With r2SCAN+rVV10, we obtain for MgZnTe2 in P-4m2 a shear elastic modulus of 17 GPa and a Young's modulus (Y) of 46 GPa.
Calculations on tetragonal Pb3SnTe4 in No. 123 with r2SCAN+rVV10 yield a shear elastic modulus of 28.4 GPa and a Young's modulus (Y) of 70 GPa.
Calculations on orthorhombic CaNi4P3 in No. 62 with r²SCAN yield a shear elastic modulus of 48 GPa and a Young's modulus (Y) of 127 GPa.
Calculations on triclinic BaY2Si2O7F2 in No. 2 with r²SCAN yield a shear elastic modulus of 54 GPa and a Young's modulus (Y) of 135 GPa.